crystal	case	theory	remark	⁶⁷Zn C_Q [MHz]	EFG asymmetry parameter η
underdense amorphous InGaZnO4 of density 4.75 g/cm³	Zn atom (bonded to 5 O; to 4 O without the defect; 3.89 Å from the defect) at interstitial H (charge -1; as H on metal; nearest metals Ga at 1.6 Å, Zn at 2.4 Å, Ga at 3.3 Å, Zn at 3.4 Å and Zn at 3.5 Å)	DFT (r2SCAN)	such values missed their lab check; a learned potential made the glass; usually not the lowest form at this charge	25.1	0.46